First-principles data

NbSr2N3 (C2/c) | r²SCAN+rVV10 | computed direct gap E_g,dir 2.727 eV
Mo3WS7Te (Pm) | hybrid DFT (HSE06) | computed direct gap E_g,dir 1.424 eV
BiNa2Tl (Pmmn) | DFT (LDA) | computed direct gap E_g,dir 0.379 eV
HfSn3S7Se (R3m), -1.6% biaxial strain in the (0001) plane | hybrid DFT (HSE06) | computed direct gap E_g,dir 1.537 eV | hole effective mass m_h* harmonically averaged over directions 0.833 m0 | E_strain 4.171 meV atom⁻¹ | average in-plane stress (tensile positive) -1.701 GPa
SnPb4Se2Te3 (R3m), under 2 GPa | TASK | computed direct gap E_g,dir 0.948 eV
Bi2AuK2Cs3 (R-3m), [0001], [11-20] shear strain component = +5.4% | DFT (r2SCAN) | computed direct gap E_g,dir 1.246 eV
AuBSe2 (I-42d) | M08-HX | computed direct gap E_g,dir 4.491 eV
AlGa2N2P (Imm2), under biaxial strain of +1% in the (010) plane | GAM | computed direct gap E_g,dir 0.758 eV
Sc2NbSbO8 (Cmmm) | hybrid DFT (HSE06) | computed direct gap E_g,dir 3.048 eV
TaLaO4 (I4_1/amd) | hybrid DFT (HSE06) | computed direct gap E_g,dir 6.184 eV | VRH shear modulus G 36.84 GPa | VRH-averaged elastic modulus E 100.1 GPa | single-crystal elastic constant C11 204.6 GPa | single-crystal elastic constant C12 50.63 GPa | single-crystal elastic constant C13 77.80 GPa
HP2-SiS2 (P2_1/c) | hybrid DFT (HSE06) | computed direct gap E_g,dir 3.899 eV
Tl2NbSCl5 (I4mm) | DD-RSH-CAM | computed direct gap E_g,dir 3.969 eV
BiS2 (C2/m) | r²SCAN0 | computed direct gap E_g,dir 2.752 eV
wurtzite BeO (P6_3mc), [11-20], [1-100] shear strain component = +1.8% | hybrid DFT (HSE06) | computed direct gap E_g,dir 9.618 eV | E_strain 1.162 meV atom⁻¹ | shear stress τ 3.023 GPa; vs experimental value: unstrained BeO (P63mc): band gap 10.6 eV
Zn5Hg3S6Se2 (P3m1) | M08-HX | computed direct gap E_g,dir 3.126 eV
NbBi3O7 (C222_1), under biaxial strain of +2.4% in the (010) plane | evGW0@r²SCAN | computed direct gap E_g,dir 3.123 eV